Computed values

Formula, Functional, Remark, Activation energy for adatom hopping on the upper terrace [eV], Diffusion barrier for hopping along the lower step edge [eV], "Barrier for adatom descent by rolling over the step edge, from the upper-edge site [eV]", "ΔEES for the hopping mechanism, ETS(descent) − ETS(terrace) [eV]", "Step-edge exchange barrier for downward transport, referenced to the adatom at the upper edge [eV]", Schwoebel barrier for exchange at the step edge (descent saddle less terrace saddle) [eV]
a single W adatom at an A step (with a square microfacet) of Re(0001), RPBE, the same calculation in r2SCAN+rVV10 missed its lab check on barriers, 0.483, 0.841, 1.353, 0.941, 0.758, 0.347
single Pd adatom at a close-packed step on the Nb(110) surface, r2SCAN+rVV10, this method missed its lab check on barriers; the program warned about an electronic state; the slab's magnetism may be an artefact, 0.451, 0.447, 1.026, 0.751, 0.764, 0.488
single Co adatom at a close-packed step on the Ir(100) surface, DFT-PBEsol, the same calculation in r2SCAN+rVV10 missed its lab check on barriers, 0.971, 0.917, 1.264, 0.337, 1.586, 0.659
adsorbed Nb monomer at a type-B step (triangular microfacet) on Pt(111), DFT-PBEsol, "the same calculation in r2SCAN+rVV10 missed its lab check on barriers; the adatom is metastable, as it's lower once it enters or rearranges the surface", 0.207, 0.667, 0.881, 0.899, 0.088, 0.105